r²SCAN gives HgCdTe2 [Pmc21] a density of 6.662 g/cm³, a mean distance to the nearest neighbour of 2.839 Å, a lattice constant a of 4.641 Å, a lattice constant b of 8.020 Å, a lattice constant c of 7.610 Å and a mean distance from the Hg site to its 4 nearest neighbours of 2.848 Å.
HSE06 gives GaO [Immm] a calculated smallest direct gap of 3.019 eV.
SevenNet-l3i5 (machine-learned potential) predicts that BiInO4 [Cmmm] (+1.5% biaxial strain in (001), no Poisson relaxation) has a lowest optical phonon at the zone centre (negative if imaginary) of 99.89 cm⁻¹.
PET-MAD-S 1.6 (machine-learned potential) predicts that CuCaN [P42/mmc] has a shear modulus (Hill average) of 51.89 GPa, a Young's modulus (Hill average) of 132.3 GPa, an elastic constant C11 of 250.8 GPa, an elastic constant C12 of 48.14 GPa, an elastic constant C13 of 47.22 GPa and an elastic constant C33 of 132.2 GPa.
LDA gives Hg2Cd3SeTe4 [R3m] (remark: doubtful: it includes the strain energy of another functional's geometry) an energy of formation of -0.3 eV per atom.
HSE06 predicts that AlPS2Se2 [P1] has a calculated band gap of 2.9 eV.
r2SCAN+rVV10 gives Ge6SSeTe4 [P3m1] ((0001) plane strained biaxially by -3%) a strain normal to the (0001) plane of 4.407 %.
HSE06 gives Pd2ZrMg [Fm-3m] (remark: without LO-TO splitting) a top optical phonon of 261 cm⁻¹.
HSEsol predicts that HgLiRbF6 [P312] (using the KLiHgF6 cell parameters) (remark: without LO-TO splitting) has a top optical phonon of 494 cm⁻¹.
SevenNet-l3i5 (machine-learned potential) predicts that Zn2IrSr [R3m] has an energy of formation of -0.4 eV per atom.
HSEsol predicts that Al3B2As4Sb [R3m] has a calculated band gap of 0.0 eV.
PBEsol+D3(BJ) predicts that ZnBeS2 [P-4m2] (at a pressure of 1.5 GPa) has a volume of 16 Å³ per atom.
r²SCAN predicts that NiTa2Si2 [Immm] has an energy of formation of -0.7 eV per atom.
mBEEF gives BiCd2Ag3O6 [C2/m] ((010) plane strained biaxially by -3%) a volume of 16 Å³ per atom.
HSE06+D3 predicts that solid hydrogen peroxide (HO) ((110) plane strained biaxially by +1.6%) has a calculated smallest direct gap of 7.305 eV, an energy relative to the unstrained cell of -0.055 meV/atom and a mean in-plane stress, positive in tension of 0.599 GPa.
PBEsol+D3(BJ) gives Na3Rb2CsSb2 [R-3m] (remark: doubtful) a hole mass (harmonic mean over directions) of 0.863 m_e.
r2SCAN+SOC predicts that VTaGe2Si2 [Amm2] has a density of states within about 0.2 eV of the Fermi level of 0.338 states/eV per atom.
LDA gives Mg4As2O [I4/mmm] an energy of formation of -1.3 eV per atom.
PBEsol gives Ga7As6Sb [I-4m2] a volume of 23 Å³ per atom.
PBEsol gives NbV3 [P4/mmm] a volume of 14 Å³ per atom.
PBEsol predicts that WNbVC3 [I4mm] has a volume of 10 Å³ per atom.
HSE06 gives In4PAsSb2 [P-4m2] (remark: doubtful: the gap is so narrow that the bands may be inverted) a hole mass (harmonic mean over directions) of 0.055 m_e.
r²SCAN gives Ti2MoCu [P4/mmm] a resistivity from phonons at 300 K (in the basal plane) of 32.59 μΩ cm, a resistivity from phonons at 300 K (along c) of 29.98 μΩ cm, an electron-phonon coupling constant λ of 0.658 and an electrons' mean free path at 300 K of 3.093 nm.
Stillinger-Weber (force field) gives Cd3ZnTe3S [Pmm2] (-2% uniaxial strain along [001]) a lowest optical phonon at the zone centre (negative if imaginary) of 57.75 cm⁻¹.
PBEsol predicts that AlGaN2 [P4/nmm] has a volume of 9 Å³ per atom.
mBEEF predicts that CuNiRhSc [F-43m] has an energy of formation of -0.4 eV per atom.
HSE06 gives IrNb3 [Pm-3n] ((001) plane strained biaxially by +1%) a density of states within about 0.2 eV of the Fermi level of 0.394 states/eV per atom, an energy relative to the unstrained cell of 5.464 meV/atom and a mean in-plane stress, positive in tension of 5.125 GPa.
HISS gives Al2Ga2N3P [P3m1] (uniaxial strain ε = +1.6% along [1-100]) a density of states within about 0.2 eV of the Fermi level of 0.010 states/eV per atom.
HSE06 predicts that CsRbHg2Bi2 [P4mm] has an energy of formation of -0.3 eV per atom.
MACE-MPA-0 (machine-learned potential) gives GaBP2 [R3m] an elastic constant C44 of 44.42 GPa, a Poisson's ratio (Hill average) of 0.292, a Vickers hardness (empirical estimate) of 6.958 GPa, a longitudinal speed of sound in a polycrystal of 6.481 km/s, a transverse speed of sound in a polycrystal of 3.513 km/s and an elastic Debye temperature of 464.7 K.
HSE06 predicts that Pd2HgCu3 [P4/mmm] has an energy of formation of -0.2 eV per atom.
PBEsol gives HfNb2VN4 [P3m1] an elastic constant C33 of 650.8 GPa, an elastic constant C44 of 154.2 GPa, a Poisson's ratio (Hill average) of 0.257, a longitudinal speed of sound in a polycrystal of 7.657 km/s, a transverse speed of sound in a polycrystal of 4.379 km/s and an elastic Debye temperature of 668.5 K.